Relaxed structures from a DFT study of Be on Si's site next to Ti on Si's site in SiC (P63mc)

They can include metastable forms and reference structures, such as a clean host or a free molecule. Learned potentials proposed many of the starting structures, and made any amorphous part.

A periodic cell (BeC200Si198Ti, net moment 2 μB), relaxed in r2SCAN:
400
Lattice="15.3893 0 0 -7.6947 13.3275 0 0 0 20.1545" pbc="T T T"
Si -0.001 0.001 -0.001
Si 6.155 0 -0.002
Si 12.311 0 -0.002
Si -1.54 2.665 -0.002
Si 1.537 2.665 -0.002
Si 4.616 2.666 -0.002
Si 7.694 2.666 -0.002
Si 10.772 2.665 -0.002
Si -3.078 5.33 -0.001
Si -0.001 5.33 -0.002
Si 3.077 5.331 -0.001
Si 6.155 5.331 -0.001
Si 9.233 5.331 -0.001
Si -4.618 7.996 -0.001
Si 1.539 7.996 -0.002
Si 4.616 7.996 -0.001
Si 7.694 7.997 -0.001
Si -6.157 10.662 -0.001
Si -3.078 10.662 -0.001
Si 0 10.662 -0.002
Si 3.077 10.662 -0.002
Si 6.155 10.662 -0.001
C -0.002 0 1.889
C 3.077 0 1.887
C 6.154 0 1.888
C 9.232 -0.001 1.886
C 12.31 -0.001 1.887
C 1.536 2.665 1.888
C 4.615 2.666 1.888
C 7.693 2.665 1.888
C 10.771 2.665 1.887
C 13.848 2.665 1.887
C -3.078 5.33 1.889
C -0.002 5.329 1.888
C 3.077 5.331 1.888
C 6.155 5.331 1.889
C 9.232 5.331 1.888
C -1.54 7.996 1.887
C 1.538 7.996 1.888
C 4.616 7.996 1.889
C 7.694 7.996 1.889
C 10.771 7.996 1.888
C -3.079 10.662 1.888
C -0.001 10.661 1.888
C 3.077 10.661 1.888
C 6.155 10.661 1.888
C 9.232 10.661 1.888
Si -0.005 1.778 2.522
Si 3.075 1.777 2.516
Si 6.154 1.777 2.518
Si 9.232 1.776 2.516
Si 12.311 1.777 2.521
Si -1.541 4.438 2.522
Si 1.538 4.442 2.519
Si 4.615 4.443 2.519
Si 7.693 4.442 2.518
Si 10.771 4.442 2.518
Si -3.079 7.108 2.517
Si -0.002 7.106 2.516
Si 3.077 7.107 2.519
Si 6.155 7.108 2.519
Si 9.232 7.108 2.519
Si -4.618 9.773 2.518
Si -1.54 9.773 2.517
Si 1.537 9.772 2.518
Si 4.616 9.773 2.518
Si 7.693 9.773 2.519
Si -6.157 12.439 2.517
Si -3.079 12.439 2.517
Si -0.002 12.438 2.517
Si 3.076 12.438 2.516
Si 6.154 12.438 2.518
C -0.006 1.777 4.418
C 3.078 1.775 4.411
C 6.152 1.776 4.414
C 9.229 1.775 4.411
C 12.31 1.776 4.413
C -1.542 4.438 4.418
C 1.538 4.442 4.412
C 4.615 4.443 4.415
C 7.693 4.442 4.415
C 10.771 4.442 4.413
C -3.079 7.109 4.411
C -0.002 7.109 4.411
C 3.077 7.107 4.415
C 6.155 7.108 4.415
C 9.232 7.108 4.415
C -4.618 9.773 4.413
C -1.541 9.773 4.414
C 1.536 9.772 4.414
C 4.615 9.773 4.415
C 7.693 9.773 4.415
C -6.156 12.438 4.411
C -3.08 12.439 4.414
C -0.003 12.438 4.414
C 3.073 12.436 4.411
C 6.154 12.438 4.413
Si 0.001 0 5.033
Si 3.074 0.001 5.037
Si 6.153 0 5.038
Si 9.231 -0.001 5.036
Si 12.308 0 5.032
Si 1.524 2.67 5.044
Si 4.612 2.667 5.038
Si 7.692 2.665 5.036
Si 10.77 2.663 5.032
Si -3.078 5.333 5.033
Si -0.004 5.316 5.044
Si 3.075 5.33 5.04
Si 6.155 5.331 5.038
Si 9.233 5.33 5.038
Si -4.618 7.996 5.036
Si -1.54 7.993 5.037
Si 1.537 7.992 5.038
Si 4.616 7.996 5.038
Si 7.694 7.996 5.038
Si -6.157 10.662 5.036
Si -3.081 10.661 5.036
Si -0.002 10.66 5.038
Si 3.076 10.66 5.036
Si 6.154 10.662 5.038
Si -1.539 2.666 5.074
C 6.154 -0.001 6.927
C 1.599 2.637 6.904
C 4.621 2.665 6.927
C 7.691 2.664 6.925
C 10.76 2.662 6.917
C -3.083 5.338 6.917
C 3.083 5.334 6.93
C 6.157 5.332 6.928
C 9.232 5.331 6.928
C 0.005 5.399 6.904
C -4.619 7.998 6.926
C -1.54 8 6.926
C 1.54 8.001 6.927
C 4.618 7.997 6.928
C 7.695 7.997 6.927
C -6.156 10.66 6.926
C -3.078 10.663 6.926
C -0.002 10.661 6.927
C 3.074 10.661 6.925
C 6.155 10.661 6.928
C -7.691 13.32 6.917
C -4.615 13.326 6.926
C 1.535 13.326 6.925
C 4.607 13.319 6.917
C 13.841 2.66 6.951
Si 13.854 0.876 7.539
Si 12.302 3.564 7.539
Si 1.523 0.894 7.564
Si 4.614 0.891 7.561
Si 7.693 0.888 7.558
Si 10.771 0.888 7.553
Be -0.058 3.521 7.61
Si 3.068 3.563 7.569
Si 6.156 3.558 7.561
Si 9.229 3.555 7.559
Si -1.543 6.203 7.564
Si 1.542 6.207 7.569
Si 4.62 6.221 7.56
Si 7.695 6.221 7.559
Si 10.769 6.222 7.558
Si -3.084 8.883 7.562
Si 0 8.883 7.561
Si 3.081 8.884 7.561
Si 6.157 8.885 7.559
Si 9.232 8.885 7.558
Si -4.622 11.547 7.562
Si 1.537 11.549 7.558
Si 4.615 11.546 7.559
Si 7.695 11.547 7.558
Si -1.54 11.55 7.56
C 13.849 0.758 9.409
C 10.77 0.887 9.45
C 0.164 3.649 9.385
C 12.197 3.618 9.409
C 1.54 0.887 9.456
C 4.619 0.888 9.455
C 7.692 0.888 9.454
C 3.111 3.561 9.457
C 6.158 3.557 9.454
C 9.212 3.554 9.453
C -1.54 6.222 9.456
C 1.561 6.245 9.457
C 4.623 6.224 9.455
C 7.694 6.222 9.454
C 10.762 6.238 9.454
C -3.079 8.887 9.455
C 0 8.887 9.455
C 3.081 8.886 9.454
C 6.157 8.884 9.454
C 9.233 8.885 9.453
C -4.616 11.549 9.455
C 1.537 11.549 9.454
C 4.606 11.532 9.453
C 7.705 11.533 9.454
C -1.539 11.551 9.454
Ti -1.494 2.692 9.929
Si 3.081 -0.001 10.079
Si 6.156 -0.001 10.079
Si 9.231 -0.001 10.076
Si 1.569 2.673 10.073
Si 4.63 2.664 10.082
Si 7.688 2.664 10.08
Si 10.75 2.667 10.075
Si 3.087 5.337 10.082
Si 6.158 5.333 10.079
Si 9.231 5.333 10.077
Si 0.021 5.354 10.073
Si 12.298 5.351 10.079
Si -4.62 8.004 10.08
Si -1.538 8 10.079
Si 1.544 8.009 10.082
Si 4.619 7.999 10.079
Si 7.695 7.997 10.078
Si -6.151 10.656 10.08
Si -3.076 10.663 10.079
Si -0.001 10.663 10.079
Si 3.073 10.658 10.08
Si 6.156 10.659 10.077
Si 4.606 13.308 10.075
Si 7.705 13.307 10.079
C 3.08 0 11.968
C 6.157 0 11.968
C 9.234 0.001 11.966
C -1.53 2.671 11.995
C 1.551 2.666 11.967
C 4.623 2.665 11.97
C 7.695 2.665 11.968
C 10.771 2.667 11.963
C -3.079 5.336 11.967
C 0.006 5.342 11.967
C 3.082 5.334 11.969
C 6.158 5.332 11.967
C 9.234 5.332 11.966
C -4.616 7.999 11.969
C -1.538 7.999 11.968
C 1.541 8.003 11.97
C 4.618 7.998 11.967
C 7.696 7.998 11.967
C -6.153 10.662 11.969
C -3.077 10.663 11.968
C 0 10.664 11.968
C 3.077 10.663 11.968
C 6.157 10.663 11.966
C -7.691 13.325 11.967
C 4.617 13.326 11.963
Si 0.005 1.781 12.59
Si 3.083 1.777 12.6
Si 6.159 1.777 12.601
Si 9.235 1.778 12.597
Si 12.318 1.781 12.585
Si -1.534 4.445 12.59
Si 1.542 4.444 12.595
Si 4.62 4.443 12.599
Si 7.696 4.443 12.597
Si 10.774 4.443 12.595
Si -3.077 7.111 12.599
Si 0.003 7.113 12.6
Si 3.08 7.111 12.599
Si 6.157 7.109 12.598
Si 9.235 7.109 12.597
Si -4.616 9.775 12.6
Si -1.538 9.775 12.599
Si 1.54 9.777 12.601
Si 4.618 9.775 12.597
Si 7.696 9.774 12.597
Si -6.154 12.439 12.599
Si -3.076 12.439 12.599
Si 0.001 12.44 12.598
Si 3.079 12.44 12.597
Si 6.157 12.441 12.595
C 0.007 1.776 14.492
C 3.081 1.777 14.495
C 6.157 1.777 14.495
C 9.234 1.777 14.493
C 12.31 1.776 14.489
C -1.537 4.449 14.492
C 1.54 4.444 14.492
C 4.618 4.443 14.494
C 7.696 4.443 14.493
C 10.774 4.443 14.491
C -3.077 7.11 14.494
C 0.001 7.112 14.495
C 3.079 7.109 14.494
C 6.157 7.109 14.493
C 9.234 7.109 14.493
C -4.616 9.774 14.495
C -1.538 9.775 14.494
C 1.54 9.776 14.495
C 4.617 9.775 14.493
C 7.695 9.774 14.493
C -6.154 12.439 14.494
C -3.077 12.439 14.494
C 0.001 12.44 14.493
C 3.078 12.44 14.493
C 6.157 12.44 14.491
Si 0.002 0.001 15.115
Si 3.079 0 15.117
Si 6.157 0 15.117
Si 9.235 0.001 15.116
Si 12.312 0.002 15.113
Si -1.537 2.667 15.106
Si 1.541 2.666 15.115
Si 4.619 2.666 15.117
Si 7.696 2.666 15.116
Si 10.774 2.665 15.113
Si -3.076 5.332 15.115
Si 0.001 5.333 15.115
Si 3.078 5.332 15.115
Si 6.157 5.332 15.116
Si 9.235 5.331 15.115
Si -4.616 7.997 15.116
Si -1.538 7.998 15.117
Si 1.54 7.998 15.117
Si 4.618 7.998 15.116
Si 7.695 7.997 15.116
Si -6.155 10.663 15.116
Si -3.077 10.663 15.117
Si 0 10.663 15.117
Si 3.079 10.664 15.116
Si 6.156 10.664 15.115
C 0 0 17.004
C 3.078 0 17.006
C 6.156 0 17.006
C 9.234 0 17.005
C 12.312 0.001 17.004
C -1.539 2.666 17
C 1.54 2.666 17.005
C 4.617 2.666 17.006
C 7.695 2.666 17.005
C 10.773 2.666 17.004
C -3.078 5.332 17.004
C 0.001 5.332 17.005
C 3.078 5.332 17.005
C 6.156 5.332 17.005
C 9.234 5.331 17.005
C -4.617 7.997 17.005
C -1.539 7.997 17.006
C 1.54 7.997 17.006
C 4.617 7.997 17.005
C 7.695 7.997 17.005
C -6.156 10.662 17.005
C -3.078 10.662 17.006
C 0 10.663 17.006
C 3.078 10.663 17.005
C 6.156 10.663 17.005
Si 1.539 0.889 17.634
Si 4.617 0.889 17.635
Si 7.695 0.889 17.635
Si 10.773 0.889 17.634
Si 13.85 0.89 17.633
Si -0.001 3.554 17.633
Si 3.078 3.555 17.635
Si 6.156 3.555 17.635
Si 9.234 3.554 17.635
Si 12.312 3.554 17.633
Si -1.539 6.219 17.634
Si 1.539 6.22 17.635
Si 4.617 6.22 17.635
Si 7.695 6.22 17.635
Si 10.773 6.219 17.635
Si -3.078 8.885 17.635
Si 0 8.885 17.635
Si 3.078 8.886 17.635
Si 6.156 8.886 17.635
Si 9.233 8.885 17.635
Si -4.617 11.551 17.635
Si -1.539 11.551 17.636
Si 1.539 11.551 17.635
Si 4.617 11.552 17.635
Si 7.694 11.551 17.635
C 1.538 0.889 19.53
C 4.616 0.889 19.531
C 7.694 0.889 19.53
C 10.772 0.889 19.53
C 13.85 0.889 19.529
C -0.001 3.554 19.529
C 3.077 3.554 19.531
C 6.155 3.554 19.531
C 9.233 3.554 19.53
C 12.311 3.554 19.529
C -1.54 6.219 19.53
C 1.538 6.219 19.531
C 4.616 6.22 19.531
C 7.694 6.22 19.531
C 10.772 6.219 19.531
C -3.079 8.885 19.531
C 0 8.885 19.531
C 3.078 8.885 19.531
C 6.155 8.885 19.531
C 9.233 8.885 19.531
C -4.617 11.55 19.531
C -1.539 11.551 19.531
C 1.538 11.55 19.53
C 4.616 11.55 19.53
C 7.694 11.551 19.531
Si 3.077 0 20.152
Si 9.233 0 20.152
Si -1.539 7.996 20.152

A periodic cell (BeC200Si198Ti, charge -1, net moment 1 μB), relaxed in r2SCAN:
400
Lattice="15.3893 0 0 -7.6947 13.3275 0 0 0 20.1545" pbc="T T T"
Si -0.001 0.001 0.002
Si 3.077 0 0
Si 6.155 0 0
Si 9.233 0 -0.001
Si 12.312 0.001 0.001
Si -1.539 2.665 0.003
Si 1.538 2.665 0.003
Si 4.616 2.666 0.001
Si 7.694 2.666 0
Si 10.773 2.665 0.001
Si -3.078 5.33 0.002
Si -0.001 5.329 0.002
Si 3.077 5.33 0.002
Si 6.155 5.331 0.001
Si 9.233 5.331 0.001
Si -4.618 7.996 0
Si -1.54 7.996 -0.001
Si 1.539 7.995 0
Si 4.616 7.996 0.001
Si 7.694 7.996 0
Si -6.156 10.662 0
Si -3.079 10.662 0
Si 0 10.662 -0.001
Si 3.078 10.662 0
Si 6.155 10.662 0
C -0.001 0.001 1.89
C 3.078 -0.001 1.886
C 6.155 -0.001 1.887
C 9.232 -0.001 1.886
C 12.311 0 1.888
C 1.537 2.664 1.889
C 4.616 2.665 1.887
C 7.693 2.665 1.887
C 10.772 2.665 1.888
C 13.85 2.664 1.889
C -3.078 5.329 1.89
C -0.001 5.328 1.89
C 3.077 5.33 1.889
C 6.155 5.33 1.889
C 9.232 5.331 1.889
C -4.618 7.996 1.888
C -1.54 7.996 1.886
C 1.539 7.995 1.887
C 4.616 7.996 1.889
C 7.694 7.996 1.889
C -6.156 10.661 1.888
C -3.078 10.661 1.888
C -0.001 10.661 1.888
C 3.077 10.661 1.888
C 6.155 10.661 1.888
Si -0.002 1.779 2.533
Si 3.076 1.776 2.524
Si 6.154 1.777 2.52
Si 9.233 1.776 2.519
Si 12.313 1.778 2.527
Si -1.54 4.436 2.528
Si 1.539 4.438 2.526
Si 4.615 4.441 2.522
Si 7.694 4.442 2.521
Si 10.772 4.441 2.521
Si -3.079 7.107 2.519
Si -0.001 7.105 2.517
Si 3.077 7.105 2.522
Si 6.155 7.107 2.521
Si 9.233 7.107 2.52
Si -4.618 9.773 2.519
Si -1.54 9.772 2.519
Si 1.538 9.772 2.519
Si 4.616 9.773 2.52
Si 7.694 9.774 2.52
Si -6.156 12.44 2.52
Si -3.079 12.439 2.52
Si -0.001 12.438 2.519
Si 3.077 12.438 2.518
Si 6.155 12.439 2.521
C -0.003 1.778 4.423
C 3.077 1.776 4.409
C 6.154 1.776 4.413
C 9.23 1.775 4.411
C 12.312 1.777 4.416
C -1.542 4.436 4.421
C 1.54 4.438 4.415
C 4.615 4.441 4.416
C 7.693 4.442 4.415
C 10.771 4.442 4.414
C -3.079 7.109 4.411
C -0.002 7.11 4.409
C 3.077 7.106 4.416
C 6.155 7.107 4.416
C 9.232 7.108 4.415
C -4.617 9.773 4.413
C -1.54 9.772 4.414
C 1.537 9.771 4.414
C 4.616 9.772 4.415
C 7.694 9.773 4.415
C -6.154 12.438 4.411
C -3.078 12.437 4.413
C -0.002 12.437 4.413
C 3.074 12.436 4.41
C 6.155 12.438 4.413
Si 0.002 0.003 5.038
Si 3.077 0.004 5.04
Si 6.154 -0.001 5.038
Si 12.308 0.001 5.035
Si 4.611 2.662 5.042
Si 7.692 2.663 5.038
Si 10.771 2.662 5.037
Si -3.076 5.332 5.038
Si 0 5.315 5.037
Si 3.073 5.327 5.044
Si 6.153 5.329 5.04
Si 9.233 5.329 5.04
Si -4.617 7.997 5.038
Si -1.54 7.993 5.039
Si 1.537 7.992 5.04
Si 4.615 7.995 5.04
Si 7.694 7.997 5.039
Si -6.156 10.664 5.038
Si -3.079 10.662 5.038
Si -0.001 10.66 5.038
Si 3.076 10.661 5.037
Si 6.155 10.664 5.04
Si 1.537 13.326 5.037
Si -1.534 2.664 5.093
Si 1.534 2.663 5.076
C 1.549 2.665 6.923
C 4.62 2.667 6.928
C 7.69 2.665 6.926
C 10.755 2.665 6.919
C 3.081 5.328 6.931
C 6.156 5.331 6.928
C 9.23 5.332 6.928
C 12.302 5.338 6.918
C -0.002 5.458 6.888
C -1.545 8.003 6.928
C 1.541 8.001 6.927
C 4.617 7.995 6.929
C 7.694 7.997 6.928
C 10.769 7.999 6.926
C -6.155 10.661 6.925
C -3.079 10.663 6.926
C -0.001 10.66 6.927
C 3.075 10.659 6.925
C 6.156 10.662 6.929
C -7.688 13.323 6.917
C -4.615 13.324 6.927
C -1.539 13.326 6.926
C 1.536 13.325 6.925
C 4.606 13.317 6.917
C 13.832 2.665 6.964
Si 1.535 0.919 7.547
Si 13.853 0.883 7.537
Si 12.305 3.557 7.539
Si 4.614 0.891 7.555
Si 7.693 0.889 7.556
Si 10.772 0.891 7.551
Be 0.024 3.38 7.609
Si 3.05 3.537 7.554
Si 6.151 3.551 7.556
Si 9.227 3.552 7.557
Si -1.552 6.209 7.567
Si 1.55 6.207 7.573
Si 4.615 6.215 7.559
Si 7.692 6.219 7.558
Si 10.769 6.221 7.558
Si -3.084 8.887 7.56
Si -0.001 8.881 7.56
Si 3.08 8.884 7.56
Si 6.155 8.886 7.558
Si 9.232 8.887 7.557
Si 1.538 11.55 7.557
Si 4.615 11.549 7.558
Si -4.619 11.554 7.557
Si -1.54 11.551 7.557
Si 7.698 11.555 7.557
C 13.856 0.75 9.405
C 10.772 0.889 9.45
C 0.118 3.627 9.421
C 12.186 3.632 9.407
C 1.543 0.89 9.45
C 4.62 0.888 9.453
C 7.693 0.888 9.453
C 3.104 3.555 9.454
C 6.156 3.555 9.453
C 9.208 3.555 9.454
C -1.544 6.225 9.457
C 1.553 6.241 9.46
C 4.619 6.222 9.455
C 7.691 6.222 9.454
C 10.757 6.244 9.454
C -3.08 8.889 9.455
C 0 8.887 9.455
C 3.079 8.886 9.455
C 6.155 8.884 9.454
C 9.232 8.887 9.453
C 1.537 11.55 9.453
C 4.605 11.531 9.454
C 7.708 11.531 9.453
C -4.615 11.551 9.454
C -1.539 11.551 9.454
Ti -1.514 2.688 9.942
Si 3.076 0.005 10.072
Si 6.155 0.001 10.075
Si 9.234 0.001 10.074
Si 1.552 2.683 10.063
Si 4.621 2.667 10.075
Si 7.685 2.666 10.076
Si 10.751 2.673 10.071
Si 0.013 5.331 10.063
Si 3.081 5.329 10.075
Si 6.155 5.331 10.075
Si 9.229 5.334 10.074
Si 12.294 5.353 10.075
Si -4.622 8.006 10.078
Si -1.54 7.998 10.077
Si 1.542 8.002 10.079
Si 4.617 7.996 10.076
Si 7.694 7.998 10.075
Si -6.151 10.658 10.076
Si -3.078 10.665 10.076
Si -0.001 10.663 10.076
Si 3.074 10.657 10.077
Si 6.157 10.661 10.073
Si -7.681 13.31 10.069
Si 4.614 13.311 10.07
C 0.004 -0.001 11.964
C 3.08 0.001 11.966
C 6.157 0.001 11.967
C 9.234 0.001 11.965
C 12.311 -0.001 11.964
C -1.536 2.67 12.014
C 1.549 2.666 11.968
C 4.621 2.665 11.968
C 7.693 2.665 11.968
C 10.769 2.667 11.964
C -3.08 5.337 11.967
C 0.003 5.343 11.967
C 3.08 5.333 11.967
C 6.156 5.332 11.967
C 9.233 5.333 11.966
C -4.617 8.001 11.969
C -1.539 8 11.968
C 1.54 8.002 11.97
C 4.617 7.998 11.967
C 7.695 7.998 11.966
C -6.153 10.662 11.968
C -3.077 10.664 11.967
C 0 10.664 11.967
C 3.076 10.663 11.968
C 6.156 10.663 11.965
Si 0.003 1.783 12.589
Si 3.079 1.779 12.596
Si 6.156 1.778 12.597
Si 9.234 1.779 12.595
Si 12.317 1.782 12.588
Si -1.534 4.445 12.59
Si 1.537 4.443 12.592
Si 4.616 4.442 12.595
Si 7.695 4.443 12.595
Si 10.774 4.444 12.594
Si -3.078 7.11 12.597
Si 0.001 7.11 12.597
Si 3.077 7.108 12.595
Si 6.156 7.109 12.595
Si 9.234 7.109 12.595
Si -4.616 9.776 12.598
Si -1.539 9.775 12.596
Si 1.539 9.775 12.598
Si 4.617 9.775 12.595
Si 7.695 9.776 12.595
Si -6.155 12.441 12.595
Si -3.078 12.441 12.595
Si 0.001 12.441 12.595
Si 3.08 12.441 12.595
Si 6.158 12.443 12.592
C 0.006 1.775 14.495
C 3.081 1.777 14.495
C 6.157 1.777 14.494
C 9.233 1.778 14.493
C 12.307 1.775 14.493
C 1.539 4.444 14.493
C 4.617 4.443 14.493
C 7.695 4.443 14.493
C 10.773 4.443 14.492
C -1.538 4.451 14.496
C -3.078 7.111 14.494
C 0.001 7.113 14.495
C 3.078 7.109 14.493
C 6.156 7.109 14.492
C 9.234 7.109 14.493
C -4.616 9.775 14.494
C -1.539 9.775 14.494
C 1.539 9.775 14.495
C 4.617 9.775 14.492
C 7.695 9.775 14.492
C -6.154 12.439 14.493
C -3.077 12.44 14.493
C 0 12.44 14.493
C 3.078 12.439 14.492
C 6.156 12.441 14.491
Si 0.002 0.002 15.114
Si 3.079 0.001 15.115
Si 6.156 0.001 15.115
Si 9.234 0.001 15.114
Si 12.311 0.002 15.114
Si -1.538 2.667 15.105
Si 1.54 2.666 15.114
Si 4.617 2.666 15.115
Si 7.695 2.666 15.115
Si 10.773 2.665 15.114
Si -3.076 5.333 15.115
Si 0 5.333 15.115
Si 3.077 5.331 15.114
Si 6.156 5.331 15.114
Si 9.235 5.331 15.114
Si -4.616 7.998 15.115
Si -1.538 7.998 15.116
Si 1.539 7.998 15.116
Si 4.617 7.997 15.114
Si 7.695 7.998 15.114
Si -6.155 10.664 15.115
Si -3.077 10.664 15.115
Si 0 10.663 15.115
Si 3.078 10.664 15.115
Si 6.156 10.665 15.114
C 0 0 17.005
C 3.078 0 17.005
C 6.156 0 17.005
C 9.234 0 17.005
C 12.312 0 17.005
C -1.539 2.666 17.001
C 1.54 2.666 17.006
C 4.617 2.666 17.006
C 7.695 2.666 17.005
C 10.772 2.666 17.005
C -3.079 5.332 17.006
C 0.001 5.332 17.006
C 3.078 5.332 17.005
C 6.156 5.332 17.005
C 9.233 5.332 17.005
C -4.617 7.997 17.005
C -1.539 7.997 17.006
C 1.539 7.997 17.006
C 4.617 7.997 17.005
C 7.694 7.997 17.005
C -6.156 10.662 17.005
C -3.078 10.663 17.005
C 0 10.663 17.005
C 3.078 10.663 17.005
C 6.156 10.663 17.005
Si 1.538 0.889 17.635
Si 4.617 0.889 17.635
Si 7.695 0.889 17.635
Si 10.773 0.889 17.635
Si 13.851 0.89 17.634
Si -0.001 3.554 17.634
Si 3.077 3.554 17.636
Si 6.156 3.555 17.635
Si 9.234 3.554 17.635
Si 12.313 3.554 17.634
Si -1.539 6.219 17.636
Si 1.539 6.219 17.636
Si 4.616 6.22 17.635
Si 7.695 6.22 17.635
Si 10.773 6.219 17.636
Si -3.078 8.885 17.635
Si 0 8.885 17.635
Si 3.078 8.885 17.635
Si 6.156 8.886 17.635
Si 9.233 8.886 17.635
Si -4.617 11.551 17.635
Si -1.539 11.551 17.635
Si 1.539 11.551 17.635
Si 4.617 11.551 17.635
Si 7.694 11.552 17.636
C 1.539 0.888 19.531
C 4.617 0.889 19.53
C 7.694 0.889 19.53
C 10.772 0.888 19.53
C 13.85 0.889 19.53
C -0.001 3.553 19.53
C 3.077 3.554 19.532
C 6.155 3.554 19.53
C 9.233 3.554 19.531
C 12.312 3.554 19.531
C -1.539 6.219 19.531
C 1.538 6.219 19.532
C 4.616 6.219 19.531
C 7.694 6.22 19.531
C 10.772 6.219 19.532
C -3.079 8.885 19.53
C 0 8.885 19.531
C 3.078 8.885 19.531
C 6.155 8.885 19.531
C 9.233 8.885 19.531
C -4.617 11.55 19.53
C -1.539 11.55 19.531
C 1.539 11.55 19.53
C 4.616 11.55 19.531
C 7.694 11.551 19.532
